We ran r²SCAN+rVV10 on the etch step (*O)SiF3 + HCl(g) + H2O(g) → *OH + H2O(g) + SiClF3(g) (HCl breaking the last Si-O back bond, with H2O as the proton's relay; once the site has reacted with 2 HF) on α-cristobalite SiO2(101) with 4.9 single silanols per nm² (1.63 nm² cell) and found that its position of the slab's highest filled level prior to reaction, with the vacuum level set to zero is -8.26 eV, its slab LUMO energy vs. vacuum before the reaction step is -1.62 eV, its E_HOMO of the reacted slab (E_vac = 0, any gas product removed) is -8.31 eV and its bottom of the slab's unoccupied states relative to vacuum at the end of the step, with any evolved gas removed is -1.79 eV.